DFT results

| Compound | Symmetry | System | Functional | Remark | Result | measured |
|---|---|---|---|---|---|---|
| rhombohedral As1 Ga5 P3 Sb1 | No. 160 | - | DFT-r2SCAN | - | lowest optical phonon at the zone centre (negative if imaginary) 43.09 cm⁻¹ | - |
| orthorhombic La1 Ni3 Rh2 | No. 65 | - | r2SCAN+rVV10 | - | energy of formation -0.32 eV/atom | - |
| tetragonal B1 Cu4 Mg2 Sc2 | No. 139 | - | DFT-r2SCAN | - | volume 15.3 Å³/atom | - |
| NbGe2 | I4/mmm | - | DFT-PBEsol | - | elastic Debye temperature 506.7 K | - |
| monoclinic O1 Ta6 | No. 12 | - | HSE12s+SOC | - | calculated band gap 0.00 eV | - |
| orthorhombic B1 In2 N2 P1 | No. 44 | - | DFT-r2SCAN | doubtful: the gap is so narrow that the bands may be inverted | mean electron mass 0.09 m_e | - |
| MgZnO2 | P4/mmm | at 10 GPa | DFT-HSE06 | - | calculated band gap 3.65 eV | Mg0.5Zn0.5O (alloy): band gap = 4.5 eV (film, metastable solid solution) |
| cubic Cr1 Te2 | No. 205 | - | DFT-HSE06 | doubtful | volume 26.7 Å³/atom | - |
| cubic Ag3 F1 O4 S1 | No. 215 | at 8 GPa | DFT-r2SCAN | - | volume 12.7 Å³/atom | - |
| ZrTiSi | Fmmm | - | SOGGA | - | volume 16.8 Å³/atom | - |
| hexagonal Ga2 P1 Zr6 | No. 189 | - | DFT (LDA) | - | density of states within about 0.2 eV of the Fermi level 0.962 states/eV per atom | - |
| orthorhombic C1 Hf1 Mo1 N2 Zr1 | No. 63 | - | DFT-HSE06 | - | calculated band gap 0.00 eV | - |
| WMo5 | Cmmm | - | PET-OMAD-S (machine-learned potential) | - | volume 15.4 Å³/atom | - |
| CsCl-type NiAl | - | - | DFT-r2SCAN | - | density of states within about 0.4 eV of the Fermi level 0.430 states/eV per atom | - |
| orthorhombic H1 Li1 Pr2 S3 | No. 71 | - | PBEsol+SOC | - | net moment 0.56 μB/atom | - |
| orthorhombic Mg3 Se4 Zn1 | No. 38 | - | DFT-PBEsol | - | hole mass (harmonic mean over directions) 0.398 m_e | - |
| InAl3P4 | P-4m2 | - | DFT-PBEsol | without LO-TO splitting | top optical phonon 450 cm-1 | - |
| Ba2Bi2O2Te3 | C2/m | - | DFT-r2SCAN | - | lattice constant a 14.71 Å; lattice constant b 4.404 Å; lattice constant c 10.09 Å; density 6.634 g/cm³; mean distance to the nearest neighbour 2.569 Å; β of the conventional cell 122.0 ° | - |
| K4HgSb2 | R-3m | - | DFT-HSE06 | - | calculated smallest direct gap 1.484 eV | - |
| trigonal Au2 Ca1 P2 Sr1 | No. 164 | - | DFT-r2SCAN | - | lowest optical phonon at the zone centre (negative if imaginary) 58.03 cm⁻¹ | - |
| trigonal Ag2 Fr1 Rb1 Te2 | No. 164 | at 1.5 GPa | DFT-r2SCAN | - | lowest optical phonon at the zone centre (negative if imaginary) 40.86 cm⁻¹ | - |
| orthorhombic Ag3 Au2 La4 Zn3 | No. 42 | - | DFT-PBEsol | - | lowest optical phonon at the zone centre (negative if imaginary) -30.36 cm⁻¹ | - |
| tetragonal Ga1 N6 Sc2 Y3 | No. 123 | on the lattice of Y3Sc2InN6 | HSE12 | - | calculated band gap 1.58 eV | - |
| trigonal Mo1 N4 Ti1 Zr2 | No. 156 | - | vdW-DF-cx | doubtful: it includes the strain energy of another functional's geometry | energy of formation -1.51 eV/atom | - |